Compound, Case, Method, Remark, Result
gaseous WO2(OtBu)2, name: bis(tert-butoxo)dioxotungsten, G0W0@ωB97X-D3(BJ)//ωB97X-D3(BJ), not checked against measurements, "binding energy of occupied level 7 counted down from the HOMO, degenerate levels counted once 12.9 eV; binding energy of occupied level 8 counted down from the HOMO, degenerate levels counted once 13.0 eV; binding energy of occupied level 9 counted down from the HOMO, degenerate levels counted once 13.3 eV; binding energy of occupied level 10 counted down from the HOMO, degenerate levels counted once 13.4 eV; binding energy of occupied level 11 counted down from the HOMO, degenerate levels counted once 13.5 eV; binding energy of occupied level 12 counted down from the HOMO, degenerate levels counted once 13.6 eV"
gaseous NbO(OH), name: hydroxooxoniobium, G0W0@ωB97X-D3(BJ)//ωB97X-D3(BJ), not checked against measurements, "binding energy of occupied level 7 counted down from the HOMO, degenerate levels counted once 16.9 eV; binding energy of occupied level 8 counted down from the HOMO, degenerate levels counted once 26.7 eV; binding energy of occupied level 9 counted down from the HOMO, degenerate levels counted once 30.2 eV"